First-principles data

1. BaCu2Sb2 (space group P4/nmm), V_Sb[0] center (4-fold site), 30-atom simulation cell, with respect to the elemental phases: HSE06 (remark: doubtful: it includes the strain energy of another functional's geometry) defect formation enthalpy ΔH_f 0.71 eV
2. PuH2 (space group Fm-3m), neutral Pu vacancy, 24-atom cell, H-rich: HSE06 (remark: not the ground state; doubtful: it includes the strain energy of another functional's geometry) defect formation enthalpy ΔH_f -1.88 eV
3. La2Ni4AgP3 (space group P-4m2), Ni_i[0] center, 30-atom simulation cell, with respect to the elemental phases: SCAN+rVV10 (remark: doubtful: it includes the strain energy of another functional's geometry) defect formation enthalpy ΔH_f 0.91 eV
4. SrMg6In6 (space group C2/m), neutral In interstitial, 26-atom cell, from the pure elements: r2SCAN (remark: doubtful) defect formation enthalpy ΔH_f 0.80 eV
5. Ta3Cr8Ga (space group P3m1), V_Cr[0] center (site 2 of 4), 36-atom simulation cell, with respect to the elemental phases: HSE06 (remark: doubtful: it includes the strain energy of another functional's geometry) defect formation enthalpy ΔH_f 1.47 eV
6. Hf2TiSe2Te4, V_Te[0] center (next to 1 Hf and 2 Ti) in a sheet, 27-atom simulation cell, with respect to the elemental phases: PET-MAD-S 1.6 (machine-learned potential) defect formation enthalpy ΔH_f 1.70 eV
7. UPS (space group P4/nmm), S_P[0] center, 24-atom simulation cell, with respect to the elemental phases: PBEsol defect formation enthalpy ΔH_f -0.34 eV
8. Ti4TaNb3C8 (space group C2/m), Ta_Ti[0] center (site 1 of 2), 48-atom simulation cell, with respect to the elemental phases: r²SCAN+SOC (remark: doubtful: it includes the strain energy of another functional's geometry) defect formation enthalpy ΔH_f 0.55 eV
9. CsY2F7 (space group Cmmm), neutral F vacancy (site 2 of 3), 40-atom cell, from the pure elements: r²SCAN+D3(BJ) defect formation enthalpy ΔH_f 6.95 eV
10. WRuCu2Al6 (space group Amm2), W_Cu[0] center (14-fold site), 30-atom simulation cell, with respect to the elemental phases: r²SCAN+D3(BJ)-ATM defect formation enthalpy ΔH_f 0.33 eV
11. KCNS (space group Pbcm), V_K[0] center, 32-atom simulation cell, with respect to the elemental phases: LDA (remark: doubtful: it includes the strain energy of another functional's geometry) defect formation enthalpy ΔH_f 4.20 eV
12. Y8PtGe3Te4 (space group R-3m), V_Te[0] center (site 2 of 2), 32-atom simulation cell, with respect to the elemental phases: r2SCAN defect formation enthalpy ΔH_f 4.15 eV
13. IrInO4 (space group I41md), V_In[0] center, 24-atom simulation cell, with respect to the elemental phases: SevenNet-l3i5 (machine-learned potential) defect formation enthalpy ΔH_f 5.18 eV
14. Sc6Sn2Ge (space group P31m), V_Sc[0] center (11-fold site), 27-atom simulation cell, with respect to the elemental phases: PET-MAD-S 1.6 (machine-learned potential) defect formation enthalpy ΔH_f 2.34 eV
15. IrPdGe2 (space group Pmn21), Ge_Pd[0] center, 32-atom simulation cell, with respect to the elemental phases: HSE06 (remark: doubtful: it includes the strain energy of another functional's geometry) defect formation enthalpy ΔH_f 2.92 eV
16. RaCdSbF (space group P4/nmm), V_Sb[0] center, 32-atom simulation cell, with respect to the elemental phases: HSE06 (remark: doubtful: it includes the strain energy of another functional's geometry) defect formation enthalpy ΔH_f 1.98 eV
17. Ba4Mg2RhCu (space group P-6m2), Mg_Cu[0] center, 32-atom simulation cell, with respect to the elemental phases: PBEsol defect formation enthalpy ΔH_f 0.51 eV
18. Cs2AuSb (space group Cmcm), V_Sb[0] center, 32-atom simulation cell, with respect to the elemental phases: MS-PBEl (remark: doubtful: it includes the strain energy of another functional's geometry) defect formation enthalpy ΔH_f 2.64 eV
19. RbAg3Te2 (space group P-3m1), V_Te[0] center, 36-atom simulation cell, with respect to the elemental phases: SevenNet-0 (machine-learned potential) defect formation enthalpy ΔH_f 2.13 eV
20. Zr8Ge2C3N3 (space group P-3m1), V_Ge[0] center, 48-atom simulation cell, with respect to the elemental phases: PET-OMAD-S (machine-learned potential) defect formation enthalpy ΔH_f 2.39 eV
21. ZrTa2MoS8 (space group Pmm2), V_S[0] center (next to 2 Mo and 1 Ta), 24-atom simulation cell, with respect to the elemental phases: PBEsol (remark: doubtful: it includes the strain energy of another functional's geometry) defect formation enthalpy ΔH_f 3.17 eV
22. Ca2Ir3PdGe4 (space group P-4m2), Ge_i[0] center, 30-atom simulation cell, with respect to the elemental phases: optPBE-vdW (remark: doubtful: it includes the strain energy of another functional's geometry) defect formation enthalpy ΔH_f 2.64 eV
23. Ta4V3 (space group P6/mmm), Ta_V[0] center, 28-atom simulation cell, V-rich chemical potentials: PET-OMAD-S (machine-learned potential) defect formation enthalpy ΔH_f 0.38 eV
24. PdSnSe3 (space group C2/m), V_Sn[0] center, 30-atom simulation cell, with respect to the elemental phases: rVV10 (remark: doubtful) defect formation enthalpy ΔH_f 2.73 eV